Computed values

formula & space group & system & functional & result \\
\hline
C5 Si4 W1 & R3m & - & GFN1-xTB (tight binding) & mean atomic volume 11.8 Å³/atom \\
Cr1 Ge1 Te3 & - & 2D form, +3.6% biaxial strain in its plane & PBE & EA 4.61 eV \\
Hf1 S8 Ti2 Zr1 & Pm & - & PBE0+D3(BJ)-ATM & computed minimum direct band gap 1.992 eV \\
InGaTe2 & P-6m2 & - & HSE06 & computed Eg 0.72 eV \\